Calculated properties

Calculations on monoclinic Nb4BTe5 (C2/m) with DFT-r2SCAN yield a computed E_gap with SO coupling of 0.00 eV.
With DFT-r2SCAN, we obtain for tetragonal Ca2CoNi3As4 (P-4m2) a shear modulus of 47.9 GPa, an E-modulus of 125 GPa, a Poisson's ratio σ of 0.30, a density ρ of 6.30 g/cm³, a bulk modulus −V(∂P/∂V) of 107 GPa and a universal anisotropy index (5G_V/GR + KV/KR − 6) of 0.08.